Task: estimate the r2SCAN meta-GGA result for rhombohedral CdCr₂C in R3m (on the lattice of Cr2AlC).
Answer: elastic Debye temperature 608.2 K

Task: estimate the DFT (PBEsol) result for cubic In₃Pu in Pm3̄m (remark: not the ground state).
Answer: elastic Debye temperature 231.6 K